First-principles data

Calculations on surface Al(C₂H₅)₃ splitting into Al(C₂H₅)₂ and C₂H₅, all adsorbed, on Al/Co-terminated CoAl(110) precovered with 4.4 Cl per nm² (0.91 nm² cell) with optB88-vdW//rev-vdW-DF2 (remark: the same calculation in rev-vdW-DF2 missed its lab check on clean surfaces' barriers; the layer rearranges into a higher form than its reference, and a lower one may exist; an adsorbed state may be short-lived; it may split as it lands; the saddle has no imaginary mode on a rigid slab) yield an activation barrier relative to the adsorbed reactant of 0.23 eV.
Calculations on the Ir(111) surface step H₂O₂(a) → OOH(a) + H(a) (1.9 MeCp/nm² preadsorbed) (1.61 nm² cell) with RPBE//rev-vdW-DF2 yield an activation barrier relative to the adsorbed reactant of 0.48 eV.
Calculations on the reaction Ru(Me-amd)2(CO)2* → Ru(CH3NC(CH3)NCH2)(Me-amd)(CO)2* + H* on Ru(0001) precovered with 1.9 Me-amd per nm² (1.59 nm² cell, Me-amd: N,N'-dimethylacetamidinate) with rev-vdW-DF2 (remark: this method missed its lab check on clean surfaces' barriers) yield an activation barrier relative to the adsorbed reactant of 0.41 eV and a TS energy vs. gas-phase reactant of -3.03 eV.
With optB88-vdW//rev-vdW-DF2, we obtain for the reaction Ti(N(CH3)2)3(Cp)* → Ti(N(CH3)2)3* + (Cp)* on Si-terminated C54-TiSi2(111) precovered with 7.7 CH3 per nm² (1.82 nm² cell) (remark: the same calculation in rev-vdW-DF2 missed its lab check on clean surfaces' barriers; the surface itself rearranges; an adsorbed state may be short-lived; only an estimate, as no saddle converged) an activation barrier relative to the adsorbed reactant of 2.12 eV.